| Formula | System | Theory | Remark | Defect-induced change in the 4f binding energy of one hafnium atom 2.2 Å from the center of the defect (initial-state model, relative to the perfect crystal) [eV] | Defect-induced change in the 4f binding energy of one hafnium atom 2.6 Å from the center of the defect (initial-state model, relative to the perfect crystal) [eV] | Defect-induced change in the 4f binding energy of one hafnium atom 2.7 Å from the center of the defect (initial-state model, relative to the perfect crystal) [eV] | Defect-induced change in the 4f binding energy of one hafnium atom 3.1 Å from the center of the defect (initial-state model, relative to the perfect crystal) [eV] | Defect-induced change in the 4f binding energy of one hafnium atom 3.8 Å from the center of the defect (initial-state model, relative to the perfect crystal) [eV] |
|---|---|---|---|---|---|---|---|---|
| monoclinic hafnium(IV) oxide | sulfur replacing oxygen, net charge +4, at the O lattice position having 3 Hf atoms 2.04 to 2.14 Å away | DFT (r2SCAN) | such values missed their lab check, which had only other elements; metastable, as the same atoms form a lower defect; the frozen core may make Hf's shifts 10 to 20% too large | 0.84 | 1.01 | 0.93 | 0.95 | 1.14 |